DFT results

ordered Cd0.75Zn0.25Te in P-43m
functional: r2SCAN+rVV10, harmonic
r2SCAN frequency of the softest cell-doubling mode (imaginary shown as negative): 28 cm^-1
ω_max(Γ) (r2SCAN, no LO-TO splitting): 166 cm^-1
lowest Γ-point optical phonon frequency (r2SCAN, negative if imaginary): 34 cm^-1
first moment of the normalized r2SCAN phonon density of states: 107 cm^-1
zero-point energy EZP from r2SCAN phonons: 20.0 meV/atom
upper-to-lower edge frequency ratio of the lowest phonon band gap (r2SCAN, 1 if no gap): 1

SrV2O5 in Pmmn
functional: r2SCAN+U with independent particles and r2SCAN+U's gap
polarization anisotropy of the absorption onset: 0.46 eV
high-frequency dielectric constant ε∞ in the independent-particle approximation: 4.54
α(589 nm): 1.58 per μm
theoretical maximum solar cell efficiency for a film 50 nm thick: 6.9 %

zircon-type holmium arsenate
functional: BSE on r2SCAN
O K-edge linear dichroism: 2.38 Mb
Bethe-Salpeter exciton binding energy Eb of the first O 1s absorption peak: 2.1 eV

ordered Cs0.75K0.25S in Immm
functional: r2SCAN+rVV10
net spin moment: 0.0 Bohr magnetons per atom

chalcopyrite lithium aluminum telluride, carriers: holes, per-atom: 0.05
functional: DFT-r2SCAN
r2SCAN-calculated critical temperature for superconductivity at a hole doping level of 0.05 per atom: 0.8 K
r2SCAN superconducting transition temperature from anisotropic theory with 0.05 holes per atom: 0.9 K
EPC constant λ at a p-type doping level of 0.05 holes/atom (r2SCAN): 0.54
logarithmic average phonon frequency ω_log at 0.05 holes per atom in r2SCAN: 6.4 meV

ordered Mg0.8Zn0.2Se in P21, temperature: 300, grain: 20, mass of: Zn, mass: 24.3
functional: Boltzmann equation in the hybrid HSE06, with Zn's mass set to 24.3
orientationally averaged κph at T = 300 K from the BTE with HSE06 force constants and an artificial mass for one element: 15.44 W/m-K
lattice thermal conductivity along the most conductive direction at 300 K from the Boltzmann transport equation (HSE06, atomic mass of one element changed): 16.63 W/m-K
lowest directional κL at 300 K from the HSE06 phonon Boltzmann transport equation with one element's mass modified: 14.57 W/m-K
ratio of maximum to minimum directional lattice thermal conductivity at 300 K from the Boltzmann transport equation with HSE06 and a modified atomic mass for one element: 1.14
average κL without isotope scattering at 300 K (HSE06 BTE, one element's mass modified): 16.41 W/m-K
HSE06-BTE average phonon linewidth normalized by frequency at 300 K with mass substitution on one element: 0.83 %

LiLa2OsO6 in P21/c
functional: DFT-HSE06
calculated E_gap: 2.4 eV

AgMgGaSe3 in Cc, temperature: 300
functional: Boltzmann equation in r2SCAN
average lattice thermal conductivity at 300 K (r2SCAN): 1.36 W/m-K
smallest principal value of the lattice thermal conductivity tensor at 300 K from the Boltzmann transport equation with r²SCAN: 1.17 W/m-K
r2SCAN Boltzmann-transport lattice thermal conductivity anisotropy (highest/lowest direction) at 300 K: 1.33
mean phonon Γ/ω at 300 K (r2SCAN BTE): 3.34 %
ratio of coherence conductivity κc to total lattice thermal conductivity κL at 300 K (BTE with the r2SCAN functional): 9.44 %

chalcostibite CuSbS2 in Pnma, gap: G0W0, wavelength: 589, thickness: 30
functional: r2SCAN+rVV10 with independent particles and G0W0's gap
polarization anisotropy of the absorption onset: 0.11 eV
α(589 nm): 28.16 per μm
theoretical maximum solar cell efficiency for a film 30 nm thick: 15.0 %
high-frequency dielectric constant ε∞ in the independent-particle approximation: 12.61

CuFeV4O12 in C2
functional: r2SCAN+U
bulk modulus B: 64 GPa

CaSn4Te5 in Immm
functional: r2SCAN+rVV10
crystallographic density Dx: 6.00 g/cm^3
energy relative to competing phases: 19 meV/atom
cohesive energy: 3.45 eV/atom

ZnCrF5 in C2/c, (10-2) surface plane
functional: r2SCAN+U
VBM depth below vacuum: 7.0 eV

Na2Au3Sn5 in Cmc21
functional: DFT-r2SCAN
intrinsic resistivity at 300 K: 52 μΩ·cm

HfTa2N in P4/nmm
functional: Meep, on r2SCAN
wire-grid polarizer extinction ratio at 365 nm: 20.7 dB
TM transmittance of the wire-grid polarizer at 365 nm: 65 %

alpha-bismuth ferrite, gap: own, wavelength: 193, thickness: 500
functional: r2SCAN+U with independent particles and r2SCAN+U's gap
polarization anisotropy of the absorption onset: 0.01 eV
α(193 nm): 119.12 per μm
theoretical maximum solar cell efficiency for a film 500 nm thick: 8.1 %
high-frequency dielectric constant ε∞ in the independent-particle approximation: 6.76

AgZn2AlS4 in I-42m, start: r²SCAN, carriers: electrons
functional: G₀W₀@r2SCAN, with spin-orbit coupling where it matters, averaged at 300 K, over all directions
mean G₀W₀ electron effective mass: 0.21 m_e